Q: What does vdW-DF give for AlB5Sb6 (Amm2) (remark: doubtful: it relaxed to a cell whose proportions differ from the given one's by over 8%)?
A: The theoretical direct gap Eg,dir is 0.157 eV.